DFT results

lithium tetrahydrogallate (space group Cmcm, #63) by r²SCAN+rVV10 => atomic volume 11 Å3/atom
LuCuSn intermetallic (space group F-43m, #216) by r²SCAN => computed energy gap 0.0 eV
B3 beryllium selenide by r²SCAN, quasi-harmonic to first order => r²SCAN orientation-averaged coefficient of linear thermal expansion at 300 K 7.7 ×10⁻⁶ K⁻¹, average linear thermal expansion coefficient from 300 to 1000 K calculated with r2SCAN 9.6 ×10⁻⁶ K⁻¹, thermodynamic Gruneisen parameter γ$_{th}$ at T = 300 K from the r2SCAN meta-GGA 0.94, r2SCAN thermal pressure coefficient at 300 K 1.79 MPa/K
SrIF (space group P4/nmm) by r²SCAN => atomic volume 28 Å3/atom
Sc$_{2}$CSb (space group P6$_{3}$/mmc, #194) by a learned potential, quasi-harmonic to first order, on a structure that the potential relaxed and DFT didn't => α$_{c}$ (300 K, MLIP) 10.9 ×10⁻⁶ K⁻¹
LaBN2 (space group R-3m) by PBE0 => PBE0 band gap 4.49 eV
double perovskite Ba$_{2}$ScNbO$_{6}$ (space group Fm-3m, #225) by HSE06+D3 => computed energy gap 4.3 eV
lead lanthanum aluminum sulfide (PbLaAlS$_{4}$) (space group P2$_{1}$, #4) by an optimally tuned hybrid with spin-orbit coupling => computed energy gap 3.4 eV